La2Si2O7 with an amorphous structure, reaction Si-O + H2O → Si-OH + H-O of one molecule with one Si-O bond, at one 1.59 Å bond picked for a low transition state, with the attacked Si bonded to 4 O, and the leaving O to 1 Si and 2 La at angles of 105° and 141° to the bond by r2SCAN+rVV10 (remark: a learned potential made the glass; the attacked bond doesn't fully break; a higher saddle may lie on the way) -> calculated transition-state band gap at Γ 4.80 eV
a-InGaZnO4 at a low density of 5.53 g/cm³, O atom (bonded to 1 In, 1 Ga and 1 Zn; 3.76 Å from the defect) at interstitial H (charge -1; as H on metal; nearest metals In at 1.8 Å, In at 2.3 Å, Ga at 3.2 Å, Zn at 3.5 Å and Ga at 3.5 Å) by HSE06 on r2SCAN geometries (remark: such values missed their lab check; a learned potential made the glass; usually not the lowest form at this charge) -> NQCC C_Q for ¹⁷O 5.71 MHz
amorphous In-Ga-Zn oxide (In:Ga:Zn = 1:3:2), O atom (bonded to 1 In and 3 Ga; to 3 Ga without the defect; 2.65 Å from the defect) at an O vacancy (charge 0; the missing O was bonded to 2 In and 1 Ga; nearest metals In at 1.6 Å, Ga at 1.9 Å, In at 2.0 Å, Ga at 3.2 Å and Ga at 3.2 Å) by HSE06 on r2SCAN geometries (remark: such values missed their lab check; a learned potential made the glass) -> NQCC C_Q for ¹⁷O 4.02 MHz
MeCHO adsorbed on hydroxylated monoclinic HfO2(-111), with 2.3 terminal OH and 2.3 bridging OH per nm², coverage 0.76 per nm², intact by r2SCAN+rVV10 (remark: a bond of the surface opens) -> net Bader charge of the adsorbate -0.13 e, vacuum level shift upon adsorption -0.03 eV